| Formula | Method | Ta-N bond length in the transition state (breaking bond) [Å] | ν‡ (magnitude of the imaginary frequency, fixed slab) [cm^-1] | net charge on the adsorbate at the saddle point (Bader partitioning) [e] | ΔE_ZPE‡ for the forward reaction [eV] |
|---|---|---|---|---|---|
| Ta–ligand bond scission (Ta(N(CH₃)₂)(NH₂)* → Ta(NH₂)* + N(CH₃)₂*) on the N termination of ε-TaN(101̄1) | rev-vdW-DF2 | 2.79 | 139 | 0.29 | -0.06 |